wurtzite AlN (P63mc), Ge on N's site, charge +1, spin 1, about Cs symmetry, nucleus: N with 4 Al at 1.87 to 1.91 Å, 3.14 Å from the atom with the most spin, mean of 2 alike; HSE06; ¹⁴N isotropic hyperfine coupling constant 6.58 MHz; ¹⁴N anisotropic hyperfine constant b (A∥ = a + 2b) 2.07 MHz; ¹⁴N nuclear quadrupole coupling constant 0.30 MHz; η 0.53; net spin within the atom's Voronoi cell 0.077 electrons; s-projected spin magnetization within the atom's PAW sphere 0.005 electrons